First-principles data

compound & symmetry & case & method & result \\
\hline
Al2Ti5C3 MAX phase & - & dilute Sb impurity & DFT-r2SCAN & heat of solution of Sb on Al's site -1.54 eV; heat of solution of Sb on Al's site at saturation -0.64 eV; change of volume by one atom of Sb on Al's site 1.7 Å³ \\
TbNiSi2 & Cmcm & - & DFT-r2SCAN & mean energy of a set of vacancies 1.87 eV \\
Bi3LaTe6 & R3m & - & DFT-HSE06 & theoretical band gap 0.99 eV \\
Ta4Sr3O12 & Im-3 & - & r2SCAN+rVV10 & magnetic moment 0.00 μB/atom \\
Ga2Pt4Ca & I4/mmm & - & DFT-r2SCAN & magnetic moment 0.00 μB/atom \\
CuY2Sb4 & C2/m & - & r2SCAN+rVV10 & bulk modulus 72 GPa \\
Pt6ScSb & P4/mmm & - & DFT-r2SCAN & density 17.16 g/cm³; energy above competing phases 60 meV/atom; cohesive energy 5.74 eV/atom; states at Fermi level 0.40 per eV per atom \\
BaGeN2 & Pbca & Ga on Ge's site & the study of a defect (r2SCAN, against HSE06's band edges, with one trapped carrier's self-interaction removed) & defect's formation energy in mid-gap, under the growth that favours it 0.37 eV \\
Ho2NiSb4 & P-4m2 & - & r2SCAN+rVV10 & density 8.59 g/cm³; energy above competing phases 26 meV/atom; states at Fermi level 0.40 per eV per atom \\
SrNi4Sn2 & I4/mcm & - & DFT (LDA) & shear modulus 40 GPa; Young's modulus 109 GPa \\
2H-VTe2 & P63/mmc & - & r2SCAN+rVV10 & theoretical least direct gap 0.49 eV \\
Be4LiP3 & R-3m & - & DFT-r2SCAN & magnetic moment 0.00 μB/atom \\
Ag7Cu3 & C2/m & no spin & DFT-r2SCAN & formation energy 0.10 eV/atom \\
FeCo2 & P4/mmm & (103) surface & RPBE & surface energy 2.04 J/m2 \\
HfNi2Ge & Cmcm & (1 1 2) facet & RPA, on RPBE's structures & adsorption energy of CO in the RPA -1.31 eV \\
Nb2B & I4/mcm & (1 1 2) facet & DFT-r2SCAN & surface energy 2.88 J/m2 \\